compound; symmetry; functional; remark; excess enthalpy over a mechanical mixture of Fd-3m Sc2CdS4 and Fd-3m Sc2MgS4 [meV atom⁻¹]
ordered Sc2Mg0.5Cd0.5S4; F-43m, no. 216; HSE; doubtful: it includes the strain energy of another functional's geometry; 1.012